We ran LDA on Zr5Ta (space group P-62m) and found that its density of states N(E) averaged over approximately E_F ± 0.2 eV is 1.420 states/eV per atom.
We ran PBEsol on Ir3Ni (space group R-3m) and found that its V/N is 13 Å3/atom.
We ran r2SCAN+rVV10 on Ta5AgIn4 (space group P4/mmm) and found that its calculated bandgap is 0.0 eV.
When Y2Nb2SiO9 (space group C2/m) is calculated with SevenNet-0 (machine-learned potential), the ΔH_f is -2.9 eV atom⁻¹.
When Ba2PtPdPb4 (space group Amm2) is calculated with r2SCAN, the calculated bandgap is 0.0 eV.
When Pd2CoSn (space group F-43m) is calculated with BEEF-vdW, the V/N is 16 Å3/atom.
We ran r2SCAN on MnCu4Hg5 (space group P4/mmm) (+1.2% biaxial strain in the (001) plane) and found that its strain perpendicular to the (001) plane is -2.054 %.
We ran PBEsol+SOC on Fe5Pt3 (space group I4/mmm) and found that its calculated bandgap is 0.0 eV.
When Hf5Mn4Cu (space group P4/mmm) (+2.4% uniaxial strain along [110], other dimensions held) is calculated with MACE-MPA-0 (machine-learned potential), the elastic strain energy is 5.951 meV/atom and the σ (uniaxial, tension positive) is 4.827 GPa.
When Nb7Sn (space group I4/mmm) is calculated with r2SCAN, the incompressibility is 167 GPa.
When BaAl2TiO6 (space group R3) (R3 order with 33% unlike pairs) is calculated with PBEsol, the ΔH_f is -3.0 eV atom⁻¹.
We ran LAK on AgInSe2 (space group P42/m) (-0.5% uniaxial strain along [100]) and found that its calculated bandgap is 2.6 eV. Measurements on unstrained AgInSe2 (I-42d) find a band gap of 1.18 eV.
We ran r2SCAN on ZrTi2Ta6 (space group C2/m) (remark: without LO-TO splitting) and found that its top zone-centre optical mode is 195 1/cm.
When Nb3Mn5Co3Al (space group P3m1) is calculated with PBEsol, the V/N is 12 Å3/atom.
We ran r2SCAN on Na6Fe2O5 (space group Cm) and found that its largest on-site spin moment is 3.452 μ_B.
We ran r2SCAN on Hf2GaN (space group R-3m) (-1.5% uniaxial strain along [11-20], other dimensions held) and found that its average nearest-neighbor distance is 2.377 angstrom, its shortest N–neighbor distance in the first coordination shell is 2.219 angstrom and its maximum first-shell bond length around nitrogen is 2.239 angstrom.
We ran PBEsol on ordered Sn0.1875Ge0.75Si0.0625 (space group R3m) (+1.6% biaxial strain in the (0001) plane) and found that its average in-plane stress (tensile positive) is 2.104 GPa.
We ran LDA on PdAuP2 (space group P-3m1) (at 2 GPa) and found that its V/N is 16 Å3/atom.
We ran HSE06 on CaGe2S3 (space group I4/mmm) and found that its average electron effective mass is 0.16 m_0.
We ran r2SCAN on Pb7Se6Te (space group R3m) and found that its V/N is 39 Å3/atom.
When a sheet of HfSn2S6 (+1.2% biaxial strain in its plane) is calculated with r2SCAN, the conduction band minimum below the vacuum level is 5.6 eV.
We ran PBEsol on BaZnIn6 (space group P4/mmm) and found that its V/N is 27 Å3/atom.
We ran MACE-MPA-0 (machine-learned potential) on LaPt2Zn2 (space group I4/mmm) and found that its ΔH_f is -0.8 eV atom⁻¹.
We ran PBEsol on Na2CuTlF6 (space group Fm-3m) and found that its V/N is 15 Å3/atom.
We ran MACE-MPA-0 (machine-learned potential) on URh2Ge2 (space group I4/mmm) and found that its V/N is 18 Å3/atom.
When LuInS3 (space group Cmc2_1) is calculated with optB88-vdW (remark: doubtful: it includes the strain energy of another functional's geometry), the ΔH_f is -1.5 eV atom⁻¹.
We ran PBEsol on YbMnSb2 (space group P4/nmm) (spins 90° spiral) (remark: 4f moments left out) and found that its net spin moment is 0.0 Bohr magnetons per atom.
We ran r2SCAN on CoCu2Al4 (space group C2/m) (+1% biaxial strain in the (001) plane) and found that its density of states N(E) averaged over approximately E_F ± 0.2 eV is 0.468 states/eV per atom, its elastic strain energy is 1.589 meV/atom and its average in-plane stress (tensile positive) is 1.708 GPa.
We ran HSE06 on MgZn4S4Te (space group I-4m2) (on the lattice of MgCd4S4Te) and found that its calculated bandgap is 1.6 eV.
When BaAg2Ga3 (space group P6/mmm) is calculated with TPSS (remark: doubtful: it includes the strain energy of another functional's geometry), the ΔH_f is -0.3 eV atom⁻¹.
We ran PBEsol on Zr2NiGa3 (space group R-3m) and found that its density of states N(E) averaged over approximately E_F ± 0.2 eV is 0.921 states/eV per atom.
When Y3PS2 (space group C2/m) (C2/m order) is calculated with LDA (remark: doubtful: it includes the strain energy of another functional's geometry), the ΔH_f is -2.1 eV atom⁻¹.